Computed values

* WCd2MgO6 in C2/m, No. 12: HSEsol formation energy -1.93 eV/atom
* Sn4SrCs2 in Cmcm, No. 63: GGA-PBE formation energy -0.31 eV/atom
* Ni5EuH4 in Cmmm, No. 65: r²SCAN formation energy -0.16 eV/atom
* WCl4 in P-1: r2SCAN+U+rVV10 formation energy -0.98 eV/atom; vs measured: WCl4 (C2/m): formation enthalpy -443 kJ/mol, or -0.918 eV/atom (298 K)
* CuTlF5 in C2/c, No. 15: r2SCAN+rVV10 formation energy -1.92 eV/atom
* B-type AlP3O9 in P21/c: r2SCAN+rVV10 formation energy -2.58 eV/atom
* PtHg2I6 in P-1, No. 2: vdW-DF3-opt2 formation energy -0.17 eV/atom
* Ag5Tl3Te4 in R3m, No. 160: GGA-PBE formation energy -0.13 eV/atom